Simulation summary

## TiHg2Cd (space group #123), neutral titanium on the mercury site (Ti_Hg), supercell of 32 atoms
r²SCAN results
average nearest-neighbor outward relaxation at the defect site: -0.064 Å
maximum host-atom displacement: 0.113 Å

## V15Al (space group Pm-3m), neutral V vacancy (site 2 of 4), 32-atom cell
r²SCAN results
average nearest-neighbor outward relaxation at the defect site: -0.163 Å
maximum host-atom displacement: 0.167 Å

## K3TaNb2O9 (space group #6), neutral oxygen vacancy defect (Vac_O) (site 7 of 9), supercell of 30 atoms
r²SCAN results
average nearest-neighbor outward relaxation at the defect site: 0.233 Å
maximum host-atom displacement: 0.318 Å

## MoSeTe (space group #186), neutral selenium vacancy defect (Vac_Se), supercell of 24 atoms
r²SCAN+rVV10 results
average nearest-neighbor outward relaxation at the defect site: -0.041 Å
maximum host-atom displacement: 0.049 Å

## Ag5InSn (space group #123), neutral indium vacancy defect (Vac_In), supercell of 28 atoms
r²SCAN results
average nearest-neighbor outward relaxation at the defect site: -0.054 Å
maximum host-atom displacement: 0.101 Å

## La5PSe4 (space group #139), neutral selenium vacancy defect (Vac_Se) (site 1 of 2), supercell of 30 atoms
r²SCAN results
average nearest-neighbor outward relaxation at the defect site: -0.009 Å
maximum host-atom displacement: 0.044 Å

## Ac2CoCuO6 (space group #12), neutral oxygen vacancy defect (Vac_O) (site 1 of 2), supercell of 40 atoms
GGA-PBEsol results
average nearest-neighbor outward relaxation at the defect site: 0.008 Å
maximum host-atom displacement: 0.204 Å

## VCoSi (space group #189), neutral vanadium on the cobalt site, supercell of 27 atoms
GGA-PBEsol results
average nearest-neighbor outward relaxation at the defect site: 0.010 Å
maximum host-atom displacement: 0.267 Å

## NbRhCoGa (space group #119), neutral cobalt on the niobium site (Co_Nb), supercell of 32 atoms
r²SCAN results
average nearest-neighbor outward relaxation at the defect site: -0.067 Å
maximum host-atom displacement: 0.129 Å

## Ru7CoAl8 (space group #65), neutral cobalt on the aluminum site (Co_Al) (next to 8 Ru), supercell of 32 atoms
r²SCAN results
average nearest-neighbor outward relaxation at the defect site: -0.022 Å
maximum host-atom displacement: 0.026 Å

## MgCd3Zn2O6 (space group #146), neutral oxygen vacancy defect (Vac_O) (site 4 of 4), supercell of 24 atoms
r²SCAN results
average nearest-neighbor outward relaxation at the defect site: -0.186 Å
maximum host-atom displacement: 0.288 Å

## Ag2CrGaF8 (space group Cmmm), neutral F vacancy (next to 1 Ga), 24-atom cell
r²SCAN results
remark: doubtful: a label or description may not fit the structure that was computed
average nearest-neighbor outward relaxation at the defect site: 0.004 Å